At the r2SCAN+rVV10 level, AlEt3 adsorbed on bare Mo(110) (coverage 0.89 per nm², intact) (remark: this method missed its lab check; counts from the monomer, though the vapour can be largely dimers; at best metastable, as a reacted form is lower in r2SCAN+rVV10) shows a binding energy to the surface (negative if bound) of -2.61 eV.